Q: What does r²SCAN-L give for Sb replacing Si (8-fold site) in CaNi₄Si₆ (I4̄2m, No. 121) (1/18 substitution) (remark: doubtful: it includes the strain energy of another functional's geometry)?
A: The ΔE_sub is 0.79 eV.

Task: estimate the SevenNet-l3i5 (machine-learned potential) result for Co replacing Pt in MnPtCu₂ (P4/mmm, No. 123) (1/8 substitution).
Answer: ΔE_sub 0.93 eV

Task: estimate the r2SCAN result for Ag replacing Sr in Sr₂SnO₄ (Cmce, No. 64) (1/8 substitution).
Answer: ΔE_sub 7.03 eV

Task: estimate the r²SCAN+SOC result for Ta replacing Y in YPtSn (P31m, No. 157) (1/9 substitution) (remark: doubtful: it includes the strain energy of another functional's geometry).
Answer: ΔE_sub 2.76 eV

Task: estimate the PBEsol result for W replacing Mn in G-phase MnAl₁₂ (1/4 substitution).
Answer: ΔE_sub 0.30 eV

Task: estimate the r2SCAN result for Ni replacing vanadium (site 3 of 3) in VWN₂ (P3m1, No. 156) (1/12 substitution).
Answer: ΔE_sub 3.39 eV

Q: What does HSE06 give for vanadium replacing Pt in Zr₂SnPtS₈ (P3̄m1, No. 164) (1/4 substitution) (remark: doubtful: it includes the strain energy of another functional's geometry)?
A: The ΔE_sub is -0.71 eV.

Q: What does optB88-vdW give for Pt replacing Pd (4-fold site) in Ca₂MgPd₃As₄ (P4̄m2, No. 115) (1/12 substitution) (remark: doubtful: it includes the strain energy of another functional's geometry)?
A: The ΔE_sub is 0.10 eV.

Task: estimate the BEEF-vdW result for Cd replacing Pd in Pd₃In (Pm3̄m, No. 221) (1/24 substitution) (remark: doubtful: it includes the strain energy of another functional's geometry).
Answer: ΔE_sub -0.42 eV

Q: What does PET-OMAD-S+D3(BJ) (machine-learned potential) give for Cl replacing S in CsSnTe₂S (P1̄, No. 2) (1/6 substitution)?
A: The ΔE_sub is -0.57 eV.

Task: estimate the SG4 result for Sn replacing In in PtInF₆ (C2/m, No. 12) (1/4 substitution) (remark: doubtful: it includes the strain energy of another functional's geometry).
Answer: ΔE_sub 0.12 eV

Task: estimate the HSE06 result for Pd replacing Bi (site 2 of 2) in rhombohedral BaBiO₃ (R3̄, No. 148) (1/8 substitution).
Answer: ΔE_sub 1.98 eV

Task: estimate the LDA result for Na replacing Hf in HfNi₂Si₂ (I4/mmm, No. 139) (1/5 substitution) (remark: doubtful: it includes the strain energy of another functional's geometry).
Answer: ΔE_sub 2.75 eV

Q: What does r2SCAN give for Si replacing In in InGaAl₂O₆ (R3m, No. 160) (1/4 substitution) (remark: doubtful)?
A: The ΔE_sub is -0.74 eV.

Q: What does HSE06 give for Al replacing Ga in Ba₂Au₆ZnGa (R3̄m, No. 166) (1/4 substitution) (remark: doubtful: it includes the strain energy of another functional's geometry)?
A: The ΔE_sub is -0.36 eV.

Task: estimate the r2SCAN result for Au replacing Al in Ti₃AlC₂ MAX phase (1/8 substitution).
Answer: ΔE_sub 0.25 eV

Task: estimate the r2SCAN result for Cl replacing Se in Zn₃SSeTe (Imm2, No. 44) (1/5 substitution).
Answer: ΔE_sub 1.47 eV

Q: What does HSE06 give for As replacing Sn in KSnH (P1̄, No. 2) (1/12 substitution)?
A: The ΔE_sub is 0.32 eV.

Q: What does r2SCAN give for Br substituting for Se in SnSe (I4/mmm) (1 in 18)?
A: The ΔE_sub is 0.04 eV.

Task: estimate the PBEsol result for In replacing Al (next to 4 Sb) in GaAl₂PSb₂ (P3m1, No. 156) (1/18 substitution).
Answer: ΔE_sub 0.31 eV

Q: What does LAK give for As substituting for O (6-fold site) in Ba3SrNb2O9 (P-3m1) (1 in 18) (remark: doubtful: it includes the strain energy of another functional's geometry)?
A: The ΔE_sub is 6.65 eV.

Task: estimate the PBEsol result for Cu substituting for Ca (next to 5 Br and 1 Cl) in Ca2Br3Cl (Pm) (1 in 8).
Answer: ΔE_sub 6.03 eV

Q: What does r²SCAN-L give for Cd replacing Mg (next to 4 Ir, 4 Li and 6 Mg) in Li₂MgIr (P4̄3m, No. 215) (1/8 substitution) (remark: doubtful: it includes the strain energy of another functional's geometry)?
A: The ΔE_sub is 0.58 eV.

Q: What does optB88-vdW give for In replacing Ir in L12 TaIr₃ (Pm3̄m, No. 221) (1/24 substitution) (remark: doubtful: it includes the strain energy of another functional's geometry)?
A: The ΔE_sub is 1.86 eV.

Q: What does PET-OMAD-S (machine-learned potential) give for Cl replacing S in Pb₄SnSSe₄ (R3m, No. 160) (1/4 substitution)?
A: The ΔE_sub is -0.41 eV.

Task: estimate the PBEsol result for Si replacing Cd in CdGeP₂ chalcopyrite (1/10 substitution).
Answer: ΔE_sub 1.59 eV

Q: What does mBEEF give for Zr replacing Ti in TiV₃In₂C₂ (P3m1, No. 156) (1/4 substitution) (remark: doubtful: it includes the strain energy of another functional's geometry)?
A: The ΔE_sub is 0.37 eV.

Task: estimate the SG4 result for Ti replacing Zr in Sc₃ZrGe₂C₂ (P3m1, No. 156) (1/4 substitution).
Answer: ΔE_sub 0.08 eV

Q: What does r2SCAN give for Ag replacing Pd (site 2 of 4) in HfPd₉Zn₂ (P4/mmm, No. 123) (1/36 substitution)?
A: The ΔE_sub is 0.11 eV.

Task: estimate the PBEsol result for Pb replacing Bi (site 2 of 2) in SrBiO₃ (C2/c, No. 15) (1/8 substitution).
Answer: ΔE_sub 0.68 eV

Task: estimate the HSE06 result for Cl substituting for Ge in pyrite-type GeN2 (Pa-3) (1 in 8) (remark: doubtful: it includes the strain energy of another functional's geometry).
Answer: ΔE_sub 9.59 eV

Task: estimate the PBEsol result for Al replacing Co (site 2 of 3) in Ti₂Co₃Sn₂ (R3m, No. 160) (1/12 substitution).
Answer: ΔE_sub 1.92 eV